Calculated properties

[LDA on r2SCAN+rVV10 geometries] t-HfO2 (101) slab in vacuum (P42/nmc, 6 cation layers), indexed on a 3.6 × 3.6 × 5.2 Å cell, 1×2 cell, bare, doped with 2 Y for Hf and 1 O vacancy per 89 Å² cell, dopants in the second cation layer (remark: the same calculation in r2SCAN+rVV10 missed its lab check; the doped film is only metastable; the doped film is only metastable with the dopants in the middle): E_seg (vs. film center, negative = favorable) = -0.576 eV per Y
[PBEsol on r2SCAN+rVV10 geometries] a free-standing (001) film of 6 cation layers cut from polar orthorhombic (Pca21) Hf0.5Zr0.5O2, polar axis c, Hf and Zr in alternate planes, 1×2 cell, with 2 × (OH⁻ added on the positive face and H⁺ added on the negative face), doped with 2 Y for Hf and 1 O vacancy per 53 Å² cell, dopants in the outermost cation layer at the polarization's positive face (remark: the same calculation in r2SCAN+rVV10 missed its lab check; includes a lasting rearrangement of the host; the doped film is only metastable with the dopants in the middle; includes a lasting rearrangement of the host with the dopants in the middle): E_seg (vs. film center, negative = favorable) = -0.206 eV per Y